Relaxed structures from a DFT study of interstitial H near the interface of amorphous La2O3 on amorphous HfO2

They can include metastable forms and reference structures, such as a clean host or a free molecule. Learned potentials proposed many of the starting structures, and made any amorphous part.

A periodic cell (HHf80La72O268, charge +1), relaxed in HSE06:
421
Lattice="11 11 0 -11 11 0 0 0 24.8596" pbc="T T T"
La -9.035 9.155 0.117
La 1.934 9.229 0.051
La 1.193 4.694 0.27
O 4.428 6.15 0.328
Hf -1.326 7.139 0.339
La 1.215 15.688 0.275
O 4.432 17.156 0.3
O -2.726 13.166 0.366
O 8.284 13.188 0.382
Hf -1.354 18.128 0.379
O 0.586 7.414 0.856
La -3.421 10.539 0.875
La 7.581 10.55 0.906
O -10.27 10.837 0.874
O 0.702 10.882 0.881
O 0.559 18.383 0.901
La -6.598 12.933 1.091
La 4.407 12.946 1.092
O 0.337 3.028 1.492
La -3.382 4.389 1.451
O -2.143 8.53 1.452
O 0.298 14.063 1.492
La -3.39 15.317 1.484
O -2.183 19.525 1.484
O -5.09 8.582 1.566
O 5.893 8.552 1.635
O -1.458 5.637 1.702
O -1.565 16.689 1.799
O 2.856 8.662 2.013
O -8.111 8.534 2.069
O -4.963 11.59 2.264
O 6.022 11.582 2.279
O -7.147 14.754 2.415
O 3.791 14.771 2.383
La 4.041 16.97 2.821
La 4.087 5.948 2.882
O -4.612 5.73 3.043
La -10.191 11.791 2.968
La 0.8 11.788 2.983
O -7.714 11.8 3.125
O 3.278 11.825 3.136
O -4.564 16.702 3.079
La -6.424 9.764 3.208
La 4.481 9.77 3.185
La 0.798 7.971 3.286
La -3.281 7.716 3.417
O 9.552 11.229 3.447
La -3.284 18.66 3.427
La 0.816 18.948 3.35
O -2.799 3.545 3.546
O -1.422 11.169 3.503
O -2.826 14.432 3.551
La -0.342 4.263 3.67
La -0.357 15.264 3.686
O 1.6 16.861 3.747
O 1.625 5.892 3.764
La -3.397 12.189 4.014
La 7.628 12.318 3.968
O 1.054 2.586 4.523
O -1.239 7.865 4.461
O -4.395 9.392 4.494
O -9.89 10.005 4.464
O 1.188 9.983 4.456
O 1.033 13.588 4.531
La -7.453 13.707 4.541
La 3.508 13.759 4.535
O -1.287 18.856 4.465
O 6.75 9.622 4.558
O 3.959 8.122 4.923
O -7.128 8.255 5.029
O 4.29 15.955 5.017
O 4.326 4.893 5.053
La -4.415 4.553 5.24
O -5.162 13.24 5.271
O 5.819 13.285 5.252
La -4.341 15.471 5.266
H 6.392 9.975 5.392
La -1.07 10.065 5.691
La 9.889 10.093 5.667
O -3.668 6.67 5.803
O -3.689 17.652 5.83
O -0.827 4.408 5.858
O -0.938 15.375 5.858
La 2.491 6.269 6.236
La -8.325 10.422 6.215
La 2.712 10.447 6.212
O -2.544 11.839 6.2
O 8.443 11.887 6.154
La 2.634 17.381 6.333
O 0.688 7.619 6.541
La -5.3 8.269 6.532
O 0.704 18.614 6.513
La -1.4 6.567 6.623
La -1.378 17.564 6.627
O -8.11 12.933 6.749
O 2.909 12.897 6.732
La 5.499 7.89 6.761
La 0.572 2.61 6.888
La 0.563 13.622 6.897
O 5.269 10.291 7.008
O -5.909 10.476 7.128
O -10.4 10.863 7.146
O 0.645 10.853 7.143
La -4.416 12.24 7.417
La 6.576 12.221 7.399
O 1.743 4.513 7.637
O 1.725 15.512 7.631
O -1.841 8.813 7.667
O -1.801 19.817 7.665
O 4.307 5.955 7.829
O -7.931 8.727 7.844
O 3.098 8.768 7.82
O -4.538 14.566 7.947
O 4.327 16.832 7.901
O 6.47 14.506 8.001
La -7.059 14.517 8.259
La 3.937 14.498 8.287
La 0.675 8.857 8.533
La 0.656 19.855 8.525
O -1.383 5.929 8.898
O -1.371 16.95 8.91
O -5.079 8.176 9.085
O 5.909 8.068 9.165
O 0.514 2.385 9.305
O 0.496 13.359 9.294
La 4.375 9.948 9.381
La -6.637 9.997 9.365
O -3.575 11.274 9.523
O 7.461 11.273 9.5
O 4.486 12.318 9.54
La -3.276 4.794 9.585
La 8.078 9.012 9.648
O -6.542 12.402 9.564
La -3.263 15.814 9.596
La -2.937 8.998 9.675
La 0.55 4.907 9.905
La 0.588 15.918 9.892
La 3.914 6.588 10.01
O 1.675 7.098 10.001
O -8.9 10.339 10.014
O 2.132 10.308 10.02
La 3.978 17.668 9.959
O 1.705 18.088 9.995
La -1.291 12.021 10.203
La 9.727 12.028 10.207
O 2.905 4.112 10.349
O -0.734 9.654 10.362
O 2.876 15.002 10.36
O -0.752 20.647 10.361
O -1.833 3.39 10.567
O -1.869 14.365 10.552
La -8.854 12.448 10.685
La 2.133 12.43 10.686
O -5.105 15.104 11.123
O 5.886 15.079 11.128
La -4.885 12.799 11.314
La 6.115 12.784 11.303
O 3.913 8.559 11.542
O -7.077 8.595 11.552
O -3.159 5.932 11.753
La 1.311 8.85 11.764
O -3.106 16.88 11.8
La 1.324 19.853 11.753
O -2.66 12.192 12.133
O 8.341 12.194 12.125
O 0.089 1.36 12.202
O 0.086 12.369 12.196
O 4.412 5.892 12.344
O -3.341 9.535 12.31
O 7.658 9.538 12.307
O 4.416 16.906 12.31
O 0.916 4.664 12.397
O -0.224 7.13 12.368
O -7.168 12.673 12.371
O 3.833 12.665 12.361
O 0.918 15.677 12.39
O -0.215 18.149 12.367
La 3.133 14.943 12.748
La 3.127 3.94 12.767
Hf -4.649 5.145 12.82
Hf -4.642 16.142 12.833
La -1.403 3.247 12.89
La -1.415 14.257 12.878
La -2.344 7.667 13.106
La -2.338 18.67 13.103
O -8.978 10.713 13.221
O 2.018 10.717 13.217
Hf -6.765 7.709 13.315
Hf 4.235 7.705 13.322
O -3.822 14.303 13.352
O 7.189 14.315 13.353
O 2.233 18.477 13.546
O 2.229 7.473 13.55
Hf -2.971 10.973 13.615
Hf 8.03 10.975 13.612
O -4.992 11.765 13.586
O 6.013 11.77 13.582
O -4.776 7.186 13.672
O 6.23 7.187 13.667
Hf 0.727 6.173 13.802
Hf 0.73 17.177 13.796
Hf -7.15 11.374 13.995
Hf 3.848 11.379 13.991
Hf 0.394 0.578 14.117
O -1.149 9.888 14.114
O 9.848 9.886 14.119
Hf 0.39 11.588 14.111
O -6.605 9.442 14.417
O 4.394 9.445 14.411
O -1.433 1.512 14.533
O -1.432 12.522 14.534
O -5.8 15.366 14.477
O 5.196 15.37 14.468
O 1.321 2.273 14.612
O 1.332 13.274 14.605
O -0.419 4.574 14.716
O -0.418 15.577 14.711
O -3.104 5.846 14.85
O 2.376 5.018 14.867
O 2.375 16.024 14.861
O -3.108 16.842 14.86
O -0.689 7.249 15.029
Hf -4.728 13.449 14.961
Hf 6.277 13.455 14.956
O -0.691 18.248 15.029
O -6.813 12.978 15.082
O 4.194 12.978 15.08
O 7.647 8.95 15.448
O -3.351 8.951 15.442
O -6.557 7.055 15.467
O 4.448 7.056 15.465
Hf -4.461 7.117 15.745
Hf 6.541 7.117 15.746
O -3.521 11.752 15.655
O 7.477 11.751 15.658
O -8.288 10.869 15.911
O 2.718 10.872 15.908
Hf 1.116 14.703 15.946
Hf 1.112 3.702 15.956
O -2.955 3.287 16.059
Hf 4.109 4.886 16.118
Hf -1.595 5.484 16.149
Hf -1.281 8.951 16.06
O -2.96 14.285 16.06
Hf 4.106 15.896 16.11
Hf -1.282 19.947 16.066
O -0.023 11.01 16.174
O 10.975 11.006 16.18
Hf -1.59 16.486 16.151
Hf -7.062 9.101 16.41
Hf 3.94 9.104 16.41
O -5.886 11.01 16.496
O 5.116 11.007 16.501
Hf 9.266 12.441 16.655
Hf -1.735 12.45 16.657
O 2.893 3.423 16.86
O 0.407 5.654 16.889
O -5.561 14.025 16.872
O 5.446 14.021 16.87
O 2.896 14.429 16.853
O 0.41 16.657 16.891
Hf -4.175 10.244 17.033
Hf 6.826 10.242 17.038
O -2.284 7.215 17.068
O -2.28 18.215 17.074
O -0.314 2.883 17.161
O -5.08 5.573 17.194
O -5.255 8.444 17.207
O 2.222 8.376 17.185
O 5.743 8.442 17.212
Hf -7.236 12.522 17.172
Hf 3.769 12.526 17.17
O -0.313 13.893 17.154
O -5.079 16.574 17.198
O 2.22 19.373 17.189
O -2.179 10.443 17.427
O 8.822 10.439 17.436
Hf 1.444 10.35 17.55
O 3.345 6.038 17.637
Hf -9.558 10.344 17.559
O 3.341 17.037 17.64
O -0.157 8.955 17.739
O -0.157 19.951 17.745
Hf -3.893 14.663 17.854
Hf 7.111 14.655 17.856
O -2.255 4.895 18.027
O 1.852 12.375 18.044
O -2.253 15.895 18.028
O -9.151 12.367 18.055
O -3.099 12.821 18.206
O 7.912 12.818 18.209
Hf 1.435 6.589 18.306
O -7.519 10.305 18.269
O 3.481 10.307 18.271
Hf 1.43 17.594 18.311
O 1.424 4.508 19.012
Hf -6.166 6.244 18.968
Hf 4.835 6.251 18.971
O -4.757 10.296 18.984
O 6.245 10.292 18.991
O 1.42 15.51 19.019
O -0.887 12.053 19.124
O -6.381 12.681 19.143
O 4.62 12.679 19.146
O -0.879 1.039 19.151
Hf 0.572 2.625 19.166
Hf -2.116 6.526 19.183
O -2.527 8.508 19.245
Hf 0.573 13.627 19.16
Hf -2.114 17.52 19.193
O 8.479 8.5 19.258
Hf -1.151 10.014 19.324
Hf 9.854 10.003 19.34
O -4.154 6.517 19.624
O -0.146 6.948 19.647
O -10.069 10.284 19.58
O 0.925 10.31 19.566
O -4.152 17.521 19.628
O -0.147 17.949 19.659
O 4.452 4.558 19.84
O 4.449 15.555 19.844
Hf -6.531 10.786 19.941
Hf 4.472 10.784 19.944
O -3.973 14.425 19.858
O 7.028 14.416 19.86
O 2.717 6.637 20.09
O -6.219 7.924 20.098
O 4.789 7.922 20.114
O 2.712 17.635 20.097
Hf -4.322 8.618 20.159
Hf 6.686 8.62 20.173
O -1.062 3.295 20.312
Hf -2.56 12.861 20.344
O -1.059 14.3 20.313
Hf 8.442 12.85 20.354
O 1.721 2.615 20.843
Hf 2.434 4.673 20.827
O 8.483 10.745 20.803
O -2.511 10.76 20.791
O 1.717 13.607 20.842
Hf -5.738 13.843 20.786
Hf 5.265 13.839 20.789
Hf 2.428 15.671 20.831
O -0.655 9.114 21.243
O -7.838 9.643 21.172
O 3.16 9.641 21.161
O -1.934 5.859 21.289
O -1.937 16.861 21.309
O -0.657 20.111 21.272
O -5.261 9.956 21.404
O 5.74 9.956 21.418
O 0.648 5.206 21.512
Hf -9.768 9.938 21.488
Hf 1.231 9.94 21.466
O 0.645 16.212 21.53
O -4.288 12.69 21.635
O 6.714 12.686 21.644
O -6.877 12.054 21.653
O 4.124 12.05 21.661
O -3.432 7.943 21.812
O 7.563 7.945 21.832
Hf -0.183 7.018 21.927
Hf -7.392 7.637 21.852
Hf 3.611 7.64 21.861
O -7.264 14.5 22.032
O 3.733 14.497 22.028
Hf -0.188 18.021 21.957
Hf -0.892 4.035 22.266
Hf -0.897 15.039 22.271
O -4.877 15.239 22.318
O 6.123 15.234 22.313
O -1.907 2.193 22.418
O 1.538 8.118 22.422
O -1.913 13.201 22.413
O 1.539 19.116 22.444
Hf -3.639 5.941 22.506
Hf -2.417 9.567 22.528
Hf 8.582 9.563 22.549
Hf -3.643 16.945 22.532
O 2.995 5.836 22.597
O 2.995 16.834 22.6
O -5.616 6.677 22.698
O 5.382 6.68 22.73
O -9.908 11.443 22.688
O 1.104 11.419 22.701
Hf -8.513 13.01 22.815
Hf 2.488 13.004 22.814
Hf -6.01 10.705 23.12
Hf 5 10.704 23.134
O 0.641 3.124 23.369
O -2.601 4.392 23.423
O -1.279 8.088 23.369
O 0.646 14.121 23.363
O -2.603 15.391 23.439
O -1.289 19.085 23.402
Hf -3.745 13.569 23.486
Hf 7.267 13.567 23.497
Hf 4.512 4.765 23.63
Hf 4.517 15.763 23.616
O -0.392 5.748 23.66
O -6.894 8.813 23.659
O 4.102 8.815 23.666
O -0.398 16.743 23.691
O -4.309 9.434 23.831
O 6.677 9.432 23.87
O -1.921 10.737 23.964
O 9.063 10.745 23.982
O -7.628 11.582 24.125
O 3.376 11.577 24.138
O -4.942 11.98 24.193
O 6.064 11.985 24.206
O 3.075 3.39 24.383
O 3.082 14.381 24.376
O -3.571 6.623 24.454
O -3.583 17.627 24.477
La -0.518 1.432 24.579
Hf -5.313 7.74 24.647
La -0.536 12.45 24.572
Hf 5.673 7.736 24.682
O -5.135 14.624 24.78
O 5.87 14.632 24.781

A periodic cell (HHf80La72O268, net moment 1 μB), relaxed in HSE06:
421
Lattice="11 11 0 -11 11 0 0 0 24.8596" pbc="T T T"
La -9.058 9.222 0.104
O 4.367 6.16 0.325
Hf -1.331 7.161 0.3
O -2.799 13.234 0.35
O 4.455 17.166 0.304
Hf -1.43 18.145 0.337
La 1.143 4.808 0.408
O 8.227 13.218 0.385
La 1.109 15.8 0.402
O 0.564 7.485 0.815
La -3.409 10.56 0.841
O 0.415 10.926 0.769
La 7.569 10.575 0.939
O -10.3 10.882 0.864
O 0.435 18.573 0.893
La -6.512 12.917 1.1
La 4.493 12.97 1.095
La -3.508 4.443 1.422
O -2.196 8.558 1.383
La -3.467 15.343 1.42
O 0.264 2.952 1.518
O -5.106 8.631 1.522
O 0.297 13.962 1.482
O -2.351 19.48 1.47
O -1.503 5.614 1.602
O 5.698 8.534 1.638
O -1.48 16.563 1.603
O 2.438 9.327 2.019
O -8.149 8.543 2.071
O -4.94 11.529 2.293
O 6.064 11.476 2.438
O -6.388 14.576 2.632
O 4.687 14.658 2.626
O 1.589 5.493 2.73
La 4.046 16.888 2.731
La 4.064 5.851 2.833
O 1.583 16.542 2.801
La 0.895 11.629 2.895
O 3.29 11.986 2.93
O -4.567 5.935 3.004
La -10.214 11.73 2.974
O -7.721 11.775 3.103
O -4.499 16.802 3.059
La -6.404 9.731 3.175
La 4.345 9.807 3.161
La 1.067 7.863 3.314
La 0.862 18.805 3.302
La -3.145 7.783 3.388
O 9.425 11.194 3.425
O -2.867 3.583 3.517
La -0.366 4.185 3.527
La 7.693 7.711 3.458
O -1.422 11.169 3.53
O -2.842 14.398 3.478
La -0.355 15.036 3.543
La -3.394 12.135 4.054
La 7.604 12.389 4.075
O 3.26 7.635 4.259
O -1.08 7.751 4.414
O -1.246 18.774 4.404
O 1.093 20.899 4.405
O 1.092 2.542 4.478
O -4.254 9.458 4.529
O 1.15 13.473 4.481
O 1.188 10.016 4.591
La -7.423 13.633 4.566
La 3.633 13.601 4.594
O 6.347 9.084 4.853
La -4.511 4.675 5.021
O -7.007 8.274 5.026
La -4.4 15.454 5.003
O 4.11 16.032 4.98
O 4.211 4.902 5.084
H 6.035 9.875 5.327
O -5.131 13.275 5.459
O 5.922 13.478 5.589
La -1.067 10.027 5.673
La 9.937 9.992 5.666
O -0.722 4.375 5.787
O -3.588 6.638 5.788
O -0.749 15.26 5.774
O -3.548 17.377 5.927
La -8.306 10.291 6.191
O -2.487 11.824 6.222
O 8.462 11.76 6.169
La 2.536 10.375 6.384
O 0.855 18.456 6.373
La 2.757 6.361 6.471
La -5.147 8.33 6.49
La -1.31 6.482 6.572
O 0.805 7.594 6.604
La 2.842 17.343 6.57
La -1.225 17.391 6.584
O -8.1 12.817 6.714
La 0.625 2.637 6.846
O 2.926 12.751 6.777
La 0.615 13.591 6.852
La 5.915 7.639 7.136
O -10.352 10.674 7.125
O -5.887 10.428 7.153
O 0.502 10.79 7.26
La 6.667 12.032 7.545
La -4.345 12.165 7.481
O 1.843 4.467 7.613
O 3.604 8.559 7.579
O -1.667 19.661 7.609
O -1.838 8.731 7.691
O 1.839 15.43 7.66
O -7.869 8.568 7.82
O 4.503 5.702 7.968
O 6.252 9.714 8.045
O 4.54 16.554 8.046
La -7.04 14.342 8.262
La 3.996 14.304 8.368
La 0.679 19.708 8.52
La 0.497 8.731 8.609
O -4.51 14.158 8.684
O 6.508 14.013 8.774
O -1.277 5.864 8.856
O -1.214 16.824 8.852
O -5.058 8.087 9.106
O 0.621 2.364 9.267
O 0.568 13.257 9.265
O 6.47 7.228 9.434
La -6.629 9.889 9.375
La 4.398 9.686 9.543
O -3.587 11.164 9.539
La 8.101 9.077 9.553
O 7.741 11.443 9.587
O 4.49 11.978 9.562
O -6.623 12.27 9.601
La -3.204 4.778 9.68
La -2.971 8.965 9.748
La -3.241 15.956 9.705
La 0.606 4.834 9.932
O 2.149 10.115 9.874
La 0.622 15.763 9.909
O 1.809 7.007 9.969
O -8.879 10.241 9.984
O 1.82 17.97 9.984
La 4.093 17.544 10.054
La 4.085 6.24 10.202
La -1.284 12.059 10.168
La 9.85 12.026 10.259
O -0.694 20.602 10.31
O 2.983 4.006 10.406
O -0.749 9.598 10.403
O 2.92 14.742 10.411
O -1.634 3.492 10.639
O -1.673 14.418 10.562
La 2.161 12.27 10.681
La -8.802 12.364 10.707
La 6.203 12.836 11.148
La -4.893 12.929 11.151
O 5.885 15.141 11.228
O -5.119 15.272 11.221
O 3.986 8.42 11.569
O -7.046 8.534 11.571
La 1.381 8.737 11.745
La 1.375 19.806 11.742
O -3.156 5.976 11.756
O -2.896 16.649 12.047
O -2.696 12.241 12.054
O 8.383 12.246 12.15
O 0.091 12.331 12.15
O 0.149 1.378 12.268
O -3.326 9.535 12.291
O 7.693 9.56 12.281
O 3.859 12.599 12.321
O -0.182 7.103 12.383
O -7.124 12.65 12.358
O 0.986 15.687 12.408
O 4.398 16.875 12.398
O -0.179 18.156 12.371
O 0.977 4.668 12.464
O 4.357 5.814 12.56
La 3.165 14.844 12.796
La -1.347 3.253 12.947
La 3.108 3.823 12.933
Hf -4.616 5.161 12.894
La -1.461 14.326 12.85
Hf -4.607 16.129 12.979
La -2.312 7.685 13.114
O 2.041 10.699 13.15
La -2.308 18.676 13.071
O -8.94 10.72 13.193
Hf -6.764 7.683 13.358
Hf 4.249 7.661 13.414
O -3.847 14.251 13.378
O 7.241 14.338 13.392
Hf -2.982 11.021 13.545
O 2.228 7.511 13.626
Hf 8.043 10.999 13.593
O -4.988 11.739 13.578
O 6.038 11.776 13.584
O 2.232 18.505 13.603
O -4.761 7.208 13.702
O 6.271 7.196 13.686
Hf 0.756 17.166 13.8
Hf 0.752 6.172 13.86
Hf -7.101 11.349 13.978
Hf 3.885 11.371 13.967
Hf 0.388 11.579 14.043
O -1.158 9.892 14.09
O 9.87 9.892 14.128
Hf 0.449 0.578 14.158
O -6.59 9.424 14.437
O 4.415 9.44 14.428
O -1.433 12.518 14.477
O 5.22 15.367 14.504
O -1.394 1.502 14.564
O 1.335 13.262 14.579
O -5.773 15.335 14.563
O 1.332 2.307 14.663
O -0.41 15.579 14.71
O -0.397 4.578 14.76
O -3.104 5.835 14.835
O 2.385 5.038 14.944
Hf 6.284 13.453 14.942
O 2.385 16.018 14.875
O -3.145 16.799 14.915
O -0.699 7.257 15.035
O 4.182 12.994 15.038
Hf -4.743 13.405 14.972
O -0.721 18.243 15.025
O -6.844 12.981 15.054
O -6.545 7.046 15.497
O 4.49 7.059 15.513
O -3.352 8.953 15.454
O 7.646 8.981 15.451
O -3.511 11.741 15.63
O 7.492 11.779 15.663
Hf -4.434 7.125 15.772
Hf 6.591 7.143 15.796
O -8.307 10.857 15.894
O 2.721 10.868 15.886
Hf 1.118 14.686 15.929
Hf 1.119 3.724 16.035
Hf -1.289 8.971 16.033
O -2.927 3.321 16.076
O -0.031 11.011 16.137
O -2.954 14.264 16.051
Hf 4.108 15.9 16.126
Hf -1.291 19.958 16.055
Hf 4.135 4.886 16.181
Hf -1.627 5.448 16.166
O 10.976 11.016 16.204
Hf -1.578 16.49 16.153
Hf -7.064 9.099 16.418
Hf 3.954 9.126 16.429
O -5.885 11.027 16.464
O 5.121 11.033 16.483
Hf -1.739 12.462 16.602
Hf 9.275 12.449 16.658
O 2.916 3.423 16.899
O 0.382 5.672 16.91
O -5.559 13.992 16.889
O 5.448 14.002 16.864
O 2.895 14.428 16.855
O 0.412 16.666 16.884
O -2.341 7.187 17.049
Hf -4.176 10.259 17.028
Hf 6.83 10.283 17.051
O -0.323 13.898 17.137
O -2.332 18.221 17.058
O -0.33 2.898 17.194
O -5.084 5.566 17.226
O 2.231 8.388 17.192
O -5.253 8.46 17.217
O 5.763 8.477 17.242
Hf -7.253 12.513 17.172
Hf 3.76 12.531 17.16
O 2.22 19.373 17.201
O -5.083 16.57 17.255
O -2.176 10.468 17.409
O 8.826 10.451 17.439
Hf 1.432 10.361 17.51
Hf -9.567 10.34 17.561
O 3.336 6.053 17.659
O -0.168 8.954 17.708
O 3.333 17.037 17.651
O -0.169 19.946 17.737
Hf -3.888 14.658 17.841
Hf 7.099 14.646 17.864
O 1.829 12.384 18.015
O -2.259 15.908 18.025
O -2.27 4.89 18.058
O -9.173 12.372 18.05
O -7.521 10.329 18.248
O -3.079 12.824 18.189
O 7.902 12.811 18.21
Hf 1.42 6.62 18.311
O 3.478 10.344 18.254
Hf 1.416 17.603 18.313
O 1.405 4.509 19.01
Hf -6.185 6.244 18.986
Hf 4.815 6.255 19.007
O -4.78 10.328 18.97
O 6.229 10.338 18.998
O 1.404 15.528 19.018
O -6.418 12.691 19.141
O 4.589 12.707 19.143
O -0.893 1.042 19.187
Hf 0.552 2.627 19.193
Hf -2.14 6.541 19.178
O -2.561 8.525 19.198
O 8.45 8.511 19.247
O -0.882 12.064 19.175
Hf 0.557 13.642 19.156
Hf -2.14 17.531 19.199
Hf -1.17 10.026 19.294
Hf 9.839 10.004 19.34
O 0.915 10.309 19.517
O -0.17 6.975 19.633
O -10.083 10.284 19.573
O -0.177 17.978 19.644
O -4.175 6.522 19.659
O -4.175 17.531 19.671
O -4.01 14.416 19.837
O 4.405 4.561 19.865
Hf -6.553 10.802 19.941
Hf 4.453 10.819 19.947
O 6.996 14.406 19.862
O 4.405 15.561 19.868
O 2.697 6.65 20.087
O -6.243 7.953 20.071
O 4.764 7.95 20.111
Hf -4.342 8.643 20.142
O 2.693 17.653 20.095
Hf 6.659 8.651 20.168
O -1.084 3.307 20.32
Hf -2.575 12.875 20.328
O -1.08 14.342 20.282
Hf 8.419 12.857 20.363
O -2.557 10.766 20.746
Hf 2.401 4.685 20.838
O 8.441 10.749 20.793
O 1.694 13.623 20.835
Hf -5.779 13.849 20.788
Hf 5.225 13.853 20.811
Hf 2.395 15.688 20.84
O 1.697 2.628 20.863
O 3.139 9.673 21.144
O -0.681 9.146 21.203
O -7.867 9.665 21.159
O -1.956 5.888 21.266
O -1.964 16.898 21.294
O -0.683 20.149 21.275
O -5.289 9.968 21.392
Hf 1.208 9.971 21.417
O 5.713 9.982 21.426
O 0.613 5.235 21.496
Hf -9.792 9.972 21.492
O 0.613 16.261 21.502
O -6.902 12.072 21.65
O -4.321 12.692 21.621
O 4.102 12.078 21.663
O 6.686 12.694 21.657
Hf -7.415 7.666 21.839
O -3.44 7.969 21.788
O 7.519 7.976 21.831
Hf -0.218 7.048 21.911
Hf 3.574 7.668 21.856
Hf -0.217 18.066 21.954
O -7.305 14.504 22.069
O 3.679 14.506 22.07
Hf -0.914 15.086 22.24
Hf -0.899 4.053 22.273
O -4.916 15.264 22.272
O 6.065 15.271 22.26
O -1.919 2.196 22.419
Hf -3.682 5.953 22.447
O 1.507 8.144 22.359
O -1.945 13.253 22.367
O 1.51 19.156 22.448
Hf -2.438 9.605 22.494
Hf -3.691 16.968 22.499
O 2.957 5.859 22.581
Hf 8.524 9.6 22.558
O 2.965 16.869 22.588
O -5.65 6.719 22.67
O 5.332 6.705 22.722
O 1.085 11.424 22.689
O -9.931 11.463 22.705
Hf -8.56 13.047 22.872
Hf 2.427 13.05 22.86
Hf -6.036 10.731 23.107
Hf 4.951 10.726 23.139
O 0.639 14.17 23.328
O 0.624 3.145 23.374
O -2.644 4.403 23.366
O -1.251 8.186 23.366
Hf -3.781 13.599 23.442
O -2.631 15.424 23.401
O -1.356 19.111 23.379
Hf 7.251 13.58 23.485
Hf 4.458 4.784 23.624
O -0.443 5.798 23.634
O -6.916 8.84 23.647
Hf 4.468 15.791 23.606
O 4.042 8.845 23.662
O -0.419 16.808 23.666
O -4.327 9.458 23.8
O 6.636 9.447 23.885
O -2.031 10.863 23.869
O 9.029 10.762 24
O -7.652 11.595 24.121
O 3.328 11.628 24.13
O -4.97 12.001 24.191
O 6.035 11.983 24.237
O -3.589 6.645 24.391
O 3.053 3.442 24.477
La -0.623 12.564 24.54
O 3.062 14.474 24.49
O -3.645 17.628 24.456
La -0.556 1.48 24.593
Hf -5.309 7.777 24.61
Hf 5.618 7.762 24.668
O -5.158 14.649 24.707
O 5.865 14.659 24.694
La 1.735 9.38 24.792
